DFT results

We ran HISS on the tetragonal AuNiTi$_2$(110) surface (space group P4mm) (4.5 Å thick layer) and found that its workfunction is 4.1 eV.
We ran hybrid DFT (HSE06) on the tetragonal ZnAg$_4$Ca$_5$(110) surface (space group P4/mmm) (7.8 Å thick layer) and found that its workfunction is 2.9 eV.
We ran r²SCAN+SOC on the monoclinic La$_3$PSe$_2$(010) surface (space group C2/m) (12.7 Å thick layer) and found that its workfunction is 2.5 eV.
When the monoclinic Hf$_2$MgS$_4$(001) surface (space group C2/m) (11.0 Å thick layer) is calculated with mBEEF, the workfunction is 5.0 eV.
When the orthorhombic Al$_4$CuAg$_2$(010) surface (space group Imm2) (9.6 Å thick layer) is calculated with DFT-PBEsol (remark: doubtful: the cell's symmetry or starting geometry may have kept it from a lower structure), the workfunction is 4.4 eV.
When the monoclinic Nb$_2$Ta$_2$Ti(110) surface (space group C2/m) (13.0 Å thick layer) is calculated with r²SCAN+SOC, the workfunction is 4.0 eV.
We ran DFT (LDA) on the orthorhombic Al$_3$Zr$_2$(100) surface (space group Fdd2) (9.6 Å thick layer) and found that its workfunction is 4.1 eV.
When the orthorhombic Pt$_2$GeSn(100) surface (space group Pmmn) (7.9 Å thick layer) is calculated with DFT (r2SCAN), the workfunction is 4.7 eV.
When the monoclinic Au$_2$RhSr$_8$(110) surface (space group C2/m) (7.6 Å thick layer) is calculated with hybrid DFT (HSE06), the workfunction is 2.6 eV.
When the (10-10) surface of Sc3Pt3CuGe2 (space group P-62m) (5.7 Å film) is calculated with r²SCAN+SOC, the workfunction is 3.9 eV.
We ran DFT-PBEsol on the B19 PtTi(110) surface (4.7 Å thick layer) and found that its workfunction is 4.8 eV.
When the monoclinic Sn$_4$AuNi(010) surface (space group P2$_1$/c) (12.7 Å thick layer) is calculated with DFT (LDA), the workfunction is 4.5 eV.
When a film with its surfaces parallel to the (010) planes of CoPtGe (thickness t ≈ 9 Å (ordered-cell indices), Ru substitution at the outermost Co sites) is calculated with HISS (remark: doubtful), the workfunction is 4.8 eV.
We ran DFT-PBEsol on the rhombohedral Al$_4$NiYGe$_2$(11-20) surface (space group R-3m) (10.2 Å thick layer) and found that its workfunction is 4.2 eV.
When the trigonal Al$_2$NbHf$_3$C$_2$(11-20) surface (space group P3m1) (6.4 Å thick layer) is calculated with HISS, the workfunction is 3.2 eV.
When the tetragonal NiPtCoFe(100) surface (space group I-4m2) (5.5 Å thick layer) is calculated with r²SCAN+rVV10, the workfunction is 4.8 eV.